Simulation summary

- β-Ga2O3 (C2/m) containing Se_O defects at 6.3×10²⁰ cm⁻³ (1.11% of all O sites), neutral dopants in periodic images, 3 Ga neighbours, 1 tetrahedral, cell of undoped host at r2SCAN, no SOC: r²SCAN (remark: not checked against measurements) computed mean energy of the second-lowest impurity band in the gap above the valence band edge 0.65 eV, computed second-lowest gap impurity band minimum relative to the VBM 0.55 eV, computed upper edge of the second-lowest in-gap impurity band relative to the VBM 0.76 eV, occupation of the second in-gap impurity band counted up from the lowest 100 %, share on Se of the second-lowest impurity band in the gap 35 %, selenium-neighbour weight of the 2nd-lowest impurity band in the gap 8 %
- MgZnO2 (Pmc21) with Sn on 12.5% of the Zn sites (2.6×10²¹ cm⁻³), ordered alloy, periodic array of neutral dopants, at the undoped r2SCAN lattice, no spin-orbit coupling: r²SCAN (remark: not checked against measurements; the host is distorted throughout the cell) computed mean energy of the second-lowest impurity band in the gap above the valence band edge 1.52 eV, computed second-lowest gap impurity band minimum relative to the VBM 1.06 eV, computed upper edge of the second-lowest in-gap impurity band relative to the VBM 1.69 eV, occupation of the second in-gap impurity band counted up from the lowest 100 %, share on Sn of the second-lowest impurity band in the gap 26 %, tin-neighbour weight of the 2nd-lowest impurity band in the gap 50 %
- 4H-SiC (P63mc) at a substitutional Ti doping level of 7.6×10²⁰/cm³ (1.56% of C lattice sites), neutral dopant in a periodic supercell, quasi-cubic site with 4 Si neighbors, undoped r2SCAN lattice parameters, Cs site symmetry, without SOC: TASK on r²SCAN geometries (remark: not checked against measurements) computed mean energy of the second-lowest impurity band in the gap above the valence band edge 1.93 eV, computed second-lowest gap impurity band minimum relative to the VBM 1.82 eV, computed upper edge of the second-lowest in-gap impurity band relative to the VBM 2.01 eV, occupation of the second in-gap impurity band counted up from the lowest 100 %, share on Ti of the second-lowest impurity band in the gap 49 %, titanium-neighbour weight of the 2nd-lowest impurity band in the gap 23 %